Simulation summary

| Formula | Symmetry | System | Method | Remark | Result |
|---|---|---|---|---|---|
| α-cristobalite SiO2(101) with 4.9 single silanols per nm² | - | band of the bend of OH bonded to Si (mixed with the Si-O stretch of OH bonded to Si; one mode per cell) at the reacting site before the step O-Hf(OMe)3* → O-HfH(OMe)2* + H2C=O (earlier: Hf(OMe)4 monomer binds at O-H and loses OMe as MeOH), 1.6 nm² cell | PBEsol | such values missed their lab check in r2SCAN+rVV10 | ω_harm 883 cm⁻¹ |
| a single Al adatom at a B step (with a triangular microfacet) of Pt(111) | - | - | transition-state theory on RPBE with PBEsol's prefactor | the same calculation in r2SCAN+rVV10 missed its lab check on barriers | terrace hopping rate per path at 25 °C 2.7e+08 s⁻¹; terrace hopping rate per path at 100 °C 1.9e+09 s⁻¹; terrace hopping rate per path at 250 °C 1.7e+10 s⁻¹; terrace hopping rate per path at 400 °C 6e+10 s⁻¹ |
| polar orthorhombic hafnium dioxide | Pca21 | complex formed by the O self-interstitial and a Zr dopant on a Hf site, charge -1, spin 1/2, about C1 symmetry, nucleus: O with 3 Hf at 2.03 to 2.18 Å, 2.37 Å from the atom with the most spin | PBEsol on HSE06 geometries | this charge is never the stable one; the electron may be partly the host's own | ¹⁷O hyperfine coupling (Axx + Ayy + Azz)/3 -3.02 MHz; uniaxial hyperfine constant b of the oxygen-17 nucleus (A∥ = a + 2b) -3.80 MHz; e²qQ/h for ¹⁷O 0.94 MHz; spin density integrated over the atom's Voronoi cell 0.022 electrons |
| the aqueous cleavage of the Si-Si bond of SiH3-SiH3 (a cluster model of silicon) by HF2⁻ | - | 6 further explicit waters, etchant at 1 mol/L, direct path with no adduct | LC-ωPBE-D3(BJ)/SMD//B3LYP-D4 | this method missed its lab check; the change with temperature is unreliable | log10(k_Eyring/s⁻¹) per bond at 80 °C with 1 mol/L etchant -5.0 |
| strontium titanium oxide (SrTiO3) | Pm-3m | (110) facet, cubic perovskite structure, 16.6 Å slab, relaxed in the 1×1 cell, a cut that shares one atomic plane's atoms between the two sides, with O outermost on both sides | r2SCAN | in r2SCAN the structure is unstable, or nearly so, even before it's strained; may depend on the slab's thickness; on a k-mesh that may miss the band edges | theoretical slab bandgap with surface states 2.38 eV |
| upward diffusion of subsurface carbon at the Al/Ru-terminated (110) facet of RuAl | - | C coverage 1.3 nm⁻², lowest-energy subsurface site (depth ≤ 2.15 Å) → lowest-energy adsorption site | RPBE + harmonic transition-state theory on rescaled rev-vdW-DF2 geometries and vibrations | not checked against measurements | decimal logarithm of the rate constant k in reciprocal seconds at 200 °C 7.2; decimal logarithm of the rate constant k in reciprocal seconds at 300 °C 8.2; decimal logarithm of the rate constant k in reciprocal seconds at 400 °C 9.0 |
| non-crystalline In–Ga–Zn oxide with [In]:[Ga]:[Zn] = 3:2:1 | - | O atom (bonded to 1 In and 2 Ga; 2.20 Å from the defect) at interstitial H (charge -1; as a hydroxyl; nearest metals Ga at 2.3 Å, Ga at 2.6 Å, Zn at 2.6 Å, Ga at 2.7 Å and In at 2.9 Å) | r2SCAN | such values missed their lab check; a learned potential made the glass; it may ionize in a larger cell; metals trap two of the electrons, and in HSE06 such forms are almost never as stable as charge +1 | C_Q (e²qQ/h) of ¹⁷O 3.50 MHz; EFG asymmetry parameter η 0.86 |
| zircon-type ZrSiO4 | - | Si monovacancy, charge 0, spin 1, about C1 symmetry, nucleus: Zr with 8 O at 1.97 to 2.37 Å, 4.27 Å from the atom with the most spin | DD-PBE0 on HSE06 geometries | a lower, rearranged state exists; the state is in doubt; the isotropic part is numerically unsure by about 3 MHz; the isotropic part lacks core polarization | ⁹¹Zr isotropic hyperfine coupling constant -3.46 MHz |